According to MACE-MPA-0 (machine-learned potential), LuBa₂O₃Cl (P4/nmm) has an elastic constant C44 of 26.16 GPa, a Hill-averaged Poisson ratio of 0.280, an isotropic aggregate VP of 4.076 km/s, a speed of sound (shear waves, polycrystal) of 2.252 km/s and a θD^el of 272.6 K.
At the LAK level, Sn₄AuCo (P4/mmm) shows a volume per atom of 23.5 Å³/atom.
At the r2SCAN meta-GGA level, ordered AgCl₀.₇₅Br₀.₂₅ (I4̄2m) (+0.75% uniaxial strain along [001]) shows a one-third of the trace of the high-frequency dielectric tensor of 3.638 and a long-wavelength refractive index n∞ averaged over polarisation directions of 1.907.
At the PET-OMat-S (machine-learned potential) level, NbTaHf₂C₄ (P2/m) (remark: without LO-TO splitting) shows a highest Γ-point phonon frequency of 691 cm-1.